Computed values

crystal, space group, theory, remark, electronic permittivity, refractive index, birefringence, reflectance below the gap, electronic polarisability [Å³ per formula unit], highest polar longitudinal frequency [cm-1]
orthorhombic GaGeF5, Immm, r²SCAN, has imaginary modes, 2.66, 1.63, 0.069, 0.058, 8.44, 616